First-principles data

ScAcO2Se [P4mm, No. 99] / r2SCAN / energy offset between the first and second valence bands 0.00 eV
chekhovichite (Bi2Te4O11) / r2SCAN / energy offset between the first and second valence bands 0.00 eV
Ba2SrWO6 [P21/c] / r2SCAN / energy offset between the first and second valence bands 0.00 eV
Ta3K3Si2O13 [P-62m, No. 189] / r2SCAN / energy offset between the first and second valence bands 0.00 eV
MgTa2(P2O7)3 [P21/c] / r2SCAN / energy offset between the first and second valence bands 0.00 eV
ZrBiO4 [P-1, No. 2] / r2SCAN / energy offset between the first and second valence bands 0.10 eV
Sr17Ta10S42 [P1] / r²SCAN+rVV10 / energy offset between the first and second valence bands 0.06 eV
C22H10Cl4N2 [P-1, No. 2] / r²SCAN+rVV10 / energy offset between the first and second valence bands 1.03 eV
SrLaCuTe2Se [Cmcm] / r²SCAN+rVV10 / energy offset between the first and second valence bands 0.00 eV
ThK2GeTe4 [P2/m, No. 10] / r²SCAN+rVV10 / energy offset between the first and second valence bands 0.20 eV
Bi2PaRb [R-3m, No. 166] / r²SCAN+rVV10 / energy offset between the first and second valence bands 0.00 eV
InNa2Cl5 [Cmcm, No. 63] / r²SCAN+rVV10 / energy offset between the first and second valence bands 0.11 eV